DFT results

TiSi2 (titanium disilicide) [Cmcm], Ti randomly substituted for Si, concentration 9% on the silicon sublattice, 6.1 per 100 sites overall by PBEsol -> typical nearest-neighbour Ti–Ti separation 2.72 Å, typical interatomic distance from titanium to the closest silicon atom 2.55 Å, typical nearest-neighbour Si–Si separation 2.47 Å